Simulation summary

Crystal & Theory & Remark & r(Ta···O) of the scissile bond in the transition structure [Å] & ν‡ (magnitude of the imaginary frequency, fixed slab) [cm-1] & net Bader charge on the adsorbate in the activated complex [e] & ΔZPE‡ (forward) [eV] \\
\hline
reaction Ta(CH3OH)N* → TaN* + CH3OH* on N-terminated ε-TaN(10-11) & rev-vdW-DF2 & the barrier may be far too high, as the path may not begin at the reactant's lowest pose & 2.88 & 94 & 0.29 & -0.01 \\